Calculated properties

Crystal, System, Functional, Remark, Result
a-HfO2 slab with 6.7 surface OH per nm², "reaction Hf(NO3)4 → Hf(NO3)3* + NO3* at a full inhibitor layer of acetic acid (bound by AcOH + OH* → C2H3O2* + H2O; 6.7 per nm²), 1.19 nm² periodic slab model", rev-vdW-DF2//r2SCAN+rVV10, "not checked against measurements; a surface atom is drawn up, over an unknown barrier; one patch of a glass that a learned potential made", "reaction energy to the adsorbed products, relative to the separated reactants 0.71 eV"
"model native oxide of Mo: a-MoO3, 4.1 OH nm⁻²", "tetrakis(dimethylamido)hafnium adsorbed on a full inhibitor layer of 3-hexyne (bound by hexyne + H* → C6H11*; 2.7 per nm²), less one molecule per cell,, 1.46 nm² periodic slab model", optB88-vdW//r2SCAN+rVV10, not checked against measurements; one patch of a glass that a learned potential made, molecular ΔE_ads (negative for binding) -1.41 eV
a-InGaZnO4 slab with 6.9 surface OH per nm², "bis(cyclopentadienyl)ruthenium adsorbed, 1.16 nm² periodic slab model", r2SCAN+rVV10, not checked against measurements; one patch of a glass that a learned potential made; the slab has a lower form, molecular ΔE_ads (negative for binding) -1.02 eV
"TiN(111), with a full layer of O in the places of the next N, and H on one O in three versus amorphous SiO2 with 4.1 OH per nm²", "initial uptake of bis(ethylbenzene)molybdenum with no inhibitor, precursor at 10 Pa", transition-state theory on r2SCAN+rVV10 (no better than guessing on published processes), "this method missed its lab check on sticking probabilities; first steps on ideal surfaces, not a film's selectivity; one patch of a glass that a learned potential made; the limits are for a further step that takes 1 s or no time; the slab has a lower form; this approach missed its lab check on selectivity; uptake on SiO2 is rough", lower-bound estimate of the decadic logarithm of the uptake-rate ratio of oxidised TiN to SiO2 at 150 °C -7.7; lower-bound estimate of the decadic logarithm of the uptake-rate ratio of oxidised TiN to SiO2 at 250 °C -6.1; lower-bound estimate of the decadic logarithm of the uptake-rate ratio of oxidised TiN to SiO2 at 350 °C -5.0; upper limit of log10 of the uptake rate on oxidised TiN over that on SiO2 at 150 °C 7.4; upper limit of log10 of the uptake rate on oxidised TiN over that on SiO2 at 250 °C -2.3; upper limit of log10 of the uptake rate on oxidised TiN over that on SiO2 at 350 °C 0.4
"amorphous Ta2O5 with 4.7 OH per nm², carrying the product of O-H* + MoO2Br2 → O-MoO2Br* + HBr", "reaction MoO2Br* + H2 → MoHO2* + HBr, lateral cell area 1.27 nm², under 10 Pa of gas", transition-state theory on rev-vdW-DF2//r2SCAN+rVV10, not checked against measurements; one patch of a glass that a learned potential made; the precursor's own reaction is doubtful; the slab has a lower form, "common logarithm of the rate coefficient for the reverse process (per second) at 250 °C 9.7; E_a,des of the gaseous product at 250 °C (Arrhenius) 0.22 eV; base-10 logarithm of the product desorption rate constant in s⁻¹ at 250 °C 12.6; log10 of the reaction probability per surface collision at 250 °C -16.8"
"model ruthenium native oxide, disordered RuO2 on Ru(0001), OH density 3.8 per nm²", "reaction MoCl5 → MoCl4* + Cl* at a full inhibitor layer of 3-hexyne (bound by hexyne → C6H10*; 0.6 per nm²), lateral cell area 1.57 nm², under 10 Pa of gas", transition-state theory on optB88-vdW//r2SCAN+rVV10, "not checked against measurements; from a constrained structure, not a true saddle; its electronic state is in doubt; one patch of a glass that a learned potential made; with estimated vibrations", "Arrhenius activation energy at 400 °C, relative to the adsorbed state 0.14 eV; log10 of the forward rate constant from the adsorbed state (s⁻¹) at 400 °C 12.1; common logarithm of the rate coefficient for the reverse process (per second) at 400 °C 12.1; log10 of the forward rate per site in s⁻¹ at 400 °C, ignoring the reverse reaction 4.1"
bare Cu(111), "reaction [C5H9O2]* + HfCl4 → Cl* + [C5H9O2]HfCl3* at a full inhibitor layer of pivalic acid (bound by tBuCOOH → C5H9O2* + ½ H2; 3.4 per nm²), 1.48 nm² cell, gas at 10 Pa", transition-state theory on optB88-vdW//r2SCAN+rVV10, "not checked against measurements; from a constrained structure, not a true saddle; the top may be a constrained point on the way into the layer; with estimated vibrations", "log10 of the forward rate constant from the adsorbed state (s⁻¹) at 250 °C 5.9; log10 of the forward rate per site in s⁻¹ at 250 °C, ignoring the reverse reaction -3.1"
"bare cubic TaN(100), distorted", "reaction Hf(NMe2)4 → C8H23HfN4* + H* (by C-H scission, on the surface's metal atoms; Hf(NMe2)4 = tetrakis(dimethylamido)hafnium) at a full inhibitor layer of 3-hexyne (bound by hexyne → C6H9* + ½ H2; 3.2 per nm²), less one molecule per cell,, 1.54 nm² periodic slab model", rev-vdW-DF2//r2SCAN+rVV10, not checked against measurements; an unconfirmed saddle; its electronic state is in doubt; the ideal slab's distortion is peculiar to this cell, "energy of the transition state with respect to the separated reactants 0.20 eV; barrier height measured from the adsorbed state 1.08 eV; inhibitor-induced shift in transition-state energy (inhibited minus uninhibited surface, each at its best site) 3.04 eV"
"hydroxylated monoclinic ZrO2(-111), with 4.5 bridging OH per nm², carrying the product of O-H* + MoO2(acac)2 → O-MoO2(acac)* + Hacac", "reaction MoO2(acac)* + H2 → MoHO2* + Hacac, 1.33 nm² cell", HSE06-D3(BJ)//r2SCAN+rVV10, not checked against measurements, "barrier height measured from the adsorbed state 1.51 eV; energy of the transition state with respect to the separated reactants 1.31 eV; reaction energy to the adsorbed products, relative to the separated reactants 0.59 eV; overall reaction energy, separated reactants to separated products 1.42 eV; reaction energy for desorption of the gaseous product 0.83 eV"
Ru(0001) (clean surface), "reaction [C4H6O2]H* + RuO4 → [C4H6O2]ORuO2(OH)* at a full inhibitor layer of butanoic acid (bound by nPrCOOH → C4H7O2* + ½ H2; 6.3 per nm²), less one molecule per cell,, lateral cell area 1.57 nm², under 10 Pa of gas", transition-state theory on rev-vdW-DF2//r2SCAN+rVV10, "not checked against measurements; an unconfirmed saddle; the adsorbed precursor is ionized, so this holds only at about one per cell; with estimated vibrations", "log10 of the net rate per site in s⁻¹ at 150 °C, ignoring competing reactions -9.0; log10 of the net rate per site in s⁻¹ at 250 °C, ignoring competing reactions -7.4; log10 of the net rate per site in s⁻¹ at 350 °C, ignoring competing reactions -6.5"
W(110) (clean surface), "tris(methylcyclopentadienyl)yttrium adsorbed, lateral cell area 1.13 nm², under 10 Pa of gas", transition-state theory on rev-vdW-DF2//r2SCAN+rVV10, this method missed its lab check on desorption; crowded by its periodic images; the adsorbed molecule has a nearly broken bond, "base-10 logarithm of the equilibrium fractional coverage of the intact adsorbate at 250 °C, without reactions 0.0"
"Cl-terminated Si(100)-(2×1), one Cl per surface dimer atom", "reaction Hf(NEtMe)4 → Hf(NEtMe)3* + NEtMe* (opening one of the surface's Si-Si bonds; Hf(NEtMe)4 = tetrakis(ethylmethylamido)hafnium), 1.18 nm² periodic slab model", ωB97M-V//r2SCAN+rVV10, r2SCAN+rVV10 missed its lab check on barriers; a higher saddle may lie on the way; a lower path may exist; crowded by its periodic images, energy of the transition state with respect to the separated reactants 1.95 eV
Mo(110) (clean surface), "reaction [C4H7O]* + MoF6 → F* + [C4H7O]MoF5* at a full inhibitor layer of butanal (bound by butanal → C4H7O* + ½ H2; 5.9 per nm²), 1.54 nm² periodic slab model", r2SCAN+rVV10, not checked against measurements; other bonds change too; the top may be a constrained point on the way into the layer, energy of the transition state with respect to the separated reactants -0.35 eV
bare Ru(0001) vs. bare amorphous HfO2, "initial uptake of (1-ethyl-1,4-cyclohexadiene)(ethylbenzene)ruthenium with no inhibitor, precursor supplied at 10 Pa", transition-state theory on r2SCAN+rVV10 (no better than guessing on published processes), "this method missed its lab check on sticking probabilities; first steps on ideal surfaces, not a film's selectivity; one patch of a glass that a learned potential made; this approach missed its lab check on selectivity; uptake on Ru(0001) may be too high; uptake on bare HfO2 is rough", common logarithm of the uptake-rate ratio Ru(0001)/bare HfO2 at 150 °C 0.0; common logarithm of the uptake-rate ratio Ru(0001)/bare HfO2 at 350 °C 3.0
clean (100) surface of TiN, "reaction [C6H6N]* + GaMe3 → Me* + [C6H6N]GaMe2 (GaMe3 = trimethylgallium) at a full inhibitor layer of aniline (bound by aniline → C6H6N* + ½ H2; 4.5 per nm²), less one molecule per cell,, 1.78 nm² periodic slab model", optB88-vdW//r2SCAN+rVV10, not checked against measurements, "energy of the transition state with respect to the separated reactants 0.06 eV; barrier height measured from the adsorbed state 0.97 eV; reaction energy to the adsorbed products, relative to the separated reactants 0.01 eV; overall reaction energy, separated reactants to separated products 1.47 eV"
a-Al2O3 slab with 7.2 surface OH per nm², "reaction O-H* + MoO2(acac)2 → O-MoO2(acac)* + Hacac (MoO2(acac)2 = bis(acetylacetonato)dioxomolybdenum) at a full inhibitor layer of (dimethylamino)trimethylsilane (bound by SiMe3(NMe2) + H* → SiC3H9* + C2H7N; 2.7 per nm²), 1.11 nm² periodic slab model", optB88-vdW//r2SCAN+rVV10, "not checked against measurements; from a constrained structure, not a true saddle; one patch of a glass that a learned potential made; the slab has a lower form; the true top may be higher", energy of the transition state with respect to the separated reactants 0.08 eV; barrier height measured from the adsorbed state 1.25 eV
"dried amorphous SiO2, with strained, exposed Si and 1.4 free OH per nm²", "reaction [C2H6N]* + Ru(tmm)(CO)3 → [C2H6N]Ru(tmm)(CO)2* + CO (Ru(tmm)(CO)3 = tricarbonyl(trimethylenemethane)ruthenium) at a full inhibitor layer of (dimethylamino)trimethylsilane (bound by SiMe3(NMe2) → SiC3H9* + C2H6N*; 0.7 per nm²), 1.45 nm² cell", ωB97M-V//r2SCAN+rVV10, not checked against measurements; an unconfirmed saddle; one patch of a glass that a learned potential made; the slab has a lower form, energy of the transition state with respect to the separated reactants 1.39 eV; barrier height measured from the adsorbed state 2.20 eV
"rutile SnO2(110), hydroxylated (terminal OH: 4.7 nm⁻², bridging OH: 4.7 nm⁻²)", "reaction O-H* + HfCp(NMe2)3 → O-Hf(NMe2)3* + CpH (with further changes of bonds; HfCp(NMe2)3 = (cyclopentadienyl)tris(dimethylamido)hafnium), lateral cell area 1.29 nm², under 10 Pa of gas", transition-state theory on r2SCAN+rVV10, this method missed its lab check on sticking probabilities; a higher saddle may lie on the way; a lower path may exist; an electron probably moves on adsorption; other bonds change too; sensitive to the slab's thickness; with estimated vibrations, "log10 of the net rate per site in s⁻¹ at 150 °C, ignoring competing reactions -6.6; log10 of the net rate per site in s⁻¹ at 250 °C, ignoring competing reactions -6.2; log10 of the net rate per site in s⁻¹ at 350 °C, ignoring competing reactions -5.9; log10 of the net rate per site in s⁻¹ at 450 °C, ignoring competing reactions -5.6"
"model native oxide of W: a-WO3, 4.1 OH nm⁻²", "reaction O-H* + MoO2Cl2 → O-MoO2Cl* + HCl at a full inhibitor layer of trimethoxy(propyl)silane (bound by Si(nPr)(OMe)3 + H* → SiC5H13O2* + CH4O; 2.0 per nm²), lateral cell area 1.46 nm², under 10 Pa of gas", transition-state theory on ωB97M-V//r2SCAN+rVV10, "not checked against measurements; from a constrained structure, not a true saddle; one patch of a glass that a learned potential made; with estimated vibrations", "Arrhenius activation energy at 400 °C, relative to the adsorbed state 1.08 eV; log10 of the forward rate constant from the adsorbed state (s⁻¹) at 400 °C 5.2; log10 of the reaction probability per surface collision at 400 °C -7.5"
wurtzite-type CoO(0001) surface with a bridging OH coverage of 5.7 nm⁻² (model of the native oxide of Co), "reaction O-H* + Ru(tmm)(CO)3 → O-Ru(CO)3(tmm·H)* (Ru(tmm)(CO)3 = tricarbonyl(trimethylenemethane)ruthenium) at a full inhibitor layer of aniline (bound by aniline + OH* → C6H6N* + H2O; 3.6 per nm²), less one molecule per cell,, 1.40 nm² periodic slab model", r2SCAN+rVV10, an unconfirmed saddle, q_Bader of the reacting O atom at the transition state -1.23 e; q_Bader of the reacting H atom at the transition state 0.55 e; q_Bader of the reacting Ru atom at the transition state 0.95 e; q_Bader of the reacting C atom at the transition state -0.13 e
β-Si3N4(0001) with 6.0 Cl and 6.0 NH per nm², "HfCl4 adsorbed, 1.50 nm² cell, gas at 10 Pa", transition-state theory on ωB97M-V//r2SCAN+rVV10, not checked against measurements, "base-10 logarithm of the equilibrium fractional coverage of the intact adsorbate at 250 °C, without reactions -9.4"
"CoSi2(111) (bare, Si-Co-Si termination)", "reaction Hf(NMe2)4 → C8H23HfN4* + H* (by C-H scission; Hf(NMe2)4 = tetrakis(dimethylamido)hafnium) at a full inhibitor layer of aniline (bound by aniline → C6H6N* + H*; 3.6 per nm²), 1.10 nm² periodic slab model", r2SCAN+rVV10, "not checked against measurements; from a constrained structure, not a true saddle", "energy of the transition state with respect to the separated reactants 3.05 eV; barrier height measured from the adsorbed state 3.81 eV; inhibitor-induced shift in transition-state energy (inhibited minus uninhibited surface, each at its best site) 5.65 eV"
Co(0001) (clean surface), "reaction Ru(acac)2(CO)2 → Ru(acac)(CO)2* + acac* (Ru(acac)2(CO)2 = bis(acetylacetonato)dicarbonylruthenium), 1.47 nm² periodic slab model", RPBE//r2SCAN+rVV10, r2SCAN+rVV10 missed its lab check on barriers; a higher saddle may lie on the way; crowded by its periodic images; the adsorbed molecule has a nearly broken bond, barrier height measured from the adsorbed state 0.34 eV
Pt(111) (clean surface), "MoO2Cl2 adsorbed on a full inhibitor layer of pyridine (bound by pyridine → C5H4N* + ½ H2; 4.2 per nm²), less one molecule per cell,, 1.67 nm² periodic slab model", transition-state theory on r2SCAN+rVV10, not checked against measurements; with estimated vibrations, k_B T² d ln k_des/dT for molecular desorption at 400 °C 1.61 eV; base-10 logarithm of the Arrhenius A factor for non-dissociative desorption in s⁻¹ at 400 °C 17.4; log10(k_des/s⁻¹) for molecular desorption at 250 °C 1.8; log10(k_des/s⁻¹) for molecular desorption at 400 °C 5.3; log10(k_des/s⁻¹) for molecular desorption at 550 °C 7.5
"H-terminated Ge(100)-(2×1), one H per surface dimer atom", "reaction MoCl5 → MoCl4* + Cl*, 1.28 nm² periodic slab model", HSE06-D3(BJ)//r2SCAN+rVV10, r2SCAN+rVV10 missed its lab check on barriers; a lower path may exist, energy of the transition state with respect to the separated reactants -0.21 eV
bare Mo(110) versus α-cristobalite SiO2(101) with 4.9 Si-H per nm², "initial uptake of Mo(CO)6 with no inhibitor, precursor at 10 Pa", transition-state theory on r2SCAN+rVV10 (no better than guessing on published processes), "this method missed its lab check on sticking probabilities; first steps on ideal surfaces, not a film's selectivity; this approach missed its lab check on selectivity; uptake on H-terminated cristobalite may be too low; uptake on Mo(110) may be too high", log10 of the uptake rate on Mo(110) over that on H-terminated cristobalite (150 °C) 18.2; log10 of the uptake rate on Mo(110) over that on H-terminated cristobalite (250 °C) 15.4; log10 of the uptake rate on Mo(110) over that on H-terminated cristobalite (350 °C) 13.4
hexagonal-phase La2O3(0001) hydroxylated to 10.0 OH groups/nm², "reaction MoO2Cl2 → MoO2Cl* + Cl*, lateral cell area 1.20 nm², under 10 Pa of gas", transition-state theory on optB88-vdW//r2SCAN+rVV10, "r2SCAN+rVV10 missed its lab check on sticking probabilities; a higher saddle may lie on the way; an unconfirmed saddle; includes a surface proton's move; other bonds change too; the slab has a lower form; the surface has many forms, and lower ones may exist; with estimated vibrations", "Arrhenius activation energy at 250 °C, relative to the adsorbed state 0.14 eV; log10 of the forward rate constant from the adsorbed state (s⁻¹) at 250 °C 12.2; log10 of the forward rate per site in s⁻¹ at 250 °C, ignoring the reverse reaction 4.2"